Simulation summary

* CaY₂O₄ (calcium yttrium oxide) (Cmcm, #63): DFT-r2SCAN bulk modulus B 130 GPa
* CaCoC (calcium cobalt carbide) (P2₁/c, #14): DFT-r2SCAN cell volume per atom 14 Å3/atom
* C₂H₆N₁₀ (P-1, #2): r2SCAN+rVV10 electron band mass 8.60 m_e
* La₂Pt₄AgSn₃ intermetallic (P-4m2, #115): DFT-r2SCAN density of states at the Fermi energy including spin-orbit interaction 0.53 per eV per atom
* Sr2AgTcO6 (P21/c): DFT-HSE06 calculated smallest direct band-gap energy E_g,dir 1.36 eV, calculated E_gap with SO coupling 1.34 eV
* K2URuO6 (Fm-3m): DFT-r2SCAN size of the Ru NMR quadrupolar coupling C_Q 90.8 MHz, position of the highest-frequency peak in the ruthenium NQR spectrum 27.3 MHz, V_zz at the O nucleus 6.55 ×10²¹ V/m², asymmetry parameter of the electric field gradient at O 0.28, size of the O NMR quadrupolar coupling C_Q 4.05 MHz, position of the highest-frequency peak in the oxygen NQR spectrum 1.20 MHz
* K2CdSi (Cmcm): r2SCAN shifted to the HSE06 gap refractive index in the long-wavelength limit 3.14, optical dielectric constant 9.84, refractive index at 589 nm 4.32, Δn(λ → ∞) 0.627, birefringence at 589 nm 1.391, direct absorption onset at α = 1 μm⁻¹ 0.83 eV
* Mn₃O₅ (manganese oxide) (P-1, #2): r2SCAN+U ω_p 1.39 eV, square root of the mean-square Fermi velocity 1.76 ×10⁵ m/s, ρ_0 × λ 48.3 ×10⁻¹⁶ Ω m², ħω_p,min 1.16 eV, largest principal plasma frequency 1.63 eV, ρλ product along the best axis 34.9 ×10⁻¹⁶ Ω m²
* La2Ir4Ge3Sb (P-4m2), 121Sb Mössbauer spectrum: DFT-r2SCAN δ(Sb) relative to InSb 2.29 mm/s, eQV_zz(Sb) 5.42 mm/s, V_zz at the Sb nucleus -12.4 ×10²¹ V/m², asymmetry parameter of the electric field gradient at Sb 0.00
* Ba₃Ag₂Sn₉ intermetallic (Immm, #71): DFT-r2SCAN cell volume per atom 30 Å3/atom
* ScHf2Pd9 (P4/mmm): DFT-r2SCAN V_zz at the Sc nucleus 0.23 ×10²¹ V/m², asymmetry parameter of the electric field gradient at Sc 0.00, size of the Sc NMR quadrupolar coupling C_Q 1.21 MHz, position of the highest-frequency peak in the scandium NQR spectrum 0.260 MHz
* La₄Rh₂Ga intermetallic (Cc, #9): DFT-r2SCAN elastic modulus c11 72.4 GPa, elastic modulus c12 40.0 GPa, elastic modulus c13 37.8 GPa, elastic modulus c22 76.1 GPa, elastic modulus c23 37.7 GPa, elastic modulus c33 77.1 GPa
* Sn8Sb4Te3 (C2/m): r2SCAN+rVV10 d_NN(Sn–Sb) 3.02 angstrom, d_NN(Sn–Te) 3.07 angstrom
* Ba₂MgGa₄Ge₃ (barium magnesium gallium germanide) (P-4m2, #115): DFT-r2SCAN Re ε_r at 633 nm wavelength -0.41, Im(ε) at 633 nm 23
* Ti₃Pd₄As₄ (titanium palladium arsenide) (I-42m, #121): DFT-r2SCAN shear modulus 32.7 GPa, Young's modulus of elasticity 90.3 GPa, Poisson ratio (ν) 0.38, ρ_calc 7.09 g cm⁻³, B 127 GPa, A_U 1.7
* Y₈RuGa₂ intermetallic (C2/m, #12): DFT-r2SCAN ω_p 1.80 eV, square root of the mean-square Fermi velocity 2.29 ×10⁵ m/s, ρ_0 × λ 37.4 ×10⁻¹⁶ Ω m², ħω_p,min 1.62 eV, largest principal plasma frequency 2.00 eV, ρλ product along the best axis 31.6 ×10⁻¹⁶ Ω m²
* CaCu₃Al₂ intermetallic (P6/mmm, #191): DFT-r2SCAN size of the Cu NMR quadrupolar coupling C_Q 5.62 MHz, position of the highest-frequency peak in the copper NQR spectrum 3.02 MHz, V_zz at the Al nucleus -2.24 ×10²¹ V/m², asymmetry parameter of the electric field gradient at Al 0.00, size of the Al NMR quadrupolar coupling C_Q 7.95 MHz, position of the highest-frequency peak in the aluminum NQR spectrum 2.39 MHz
* TiCu₃Cl₂F₆ (P-1, #2): r2SCAN+U V_zz at the Ti nucleus -7.18 ×10²¹ V/m², asymmetry parameter of the electric field gradient at Ti 0.08, size of the Ti NMR quadrupolar coupling C_Q 42.9 MHz, position of the highest-frequency peak in the titanium NQR spectrum 9.18 MHz, V_zz at the Cl nucleus -9.57 ×10²¹ V/m², asymmetry parameter of the electric field gradient at Cl 0.92
* Sr6MgRu2O12 (C2/m): DFT-r2SCAN ΔE to next VB (same spin) 0.00 eV
* Zr₂NbMoC₄ (zirconium niobium molybdenum carbide) (R3m, #160): DFT-r2SCAN small-sphere absorption in water over the 400–700 nm range 14 μm²/μm³, small-sphere absorption in water over the 700–1350 nm range 4.8 μm²/μm³
* VRh₄Zn₂Ge (vanadium rhodium zinc germanide) (P4/mmm, #123): DFT-r2SCAN shear modulus 75.9 GPa, Young's modulus of elasticity 203 GPa, Poisson ratio (ν) 0.34, ρ_calc 10.3 g cm⁻³, B 212 GPa, A_U 0.41
* Ga₂MnBr₆Cl₂ (C2/m, #12): r2SCAN+U+rVV10 shifted to the HSE06 gap direct absorption onset at α = 1 μm⁻¹ 4.61 eV, calculated excess of the optical onset over the energy gap 0.50 eV, direct absorption onset at α = 10 μm⁻¹ 5.26 eV, direct contribution to the absorption coefficient at 589 nm 0.00 per μm, η_max of an ideal 0.5 μm thick solar cell (direct transitions only) 0.0 %
* YMg3Cu (Cmmm): DFT-r2SCAN E_form -0.1 eV/atom
* Hf₄NiGe₄ (hafnium nickel germanide) (C2/m, #12): DFT-HSE06 calculated E_g 0.0 eV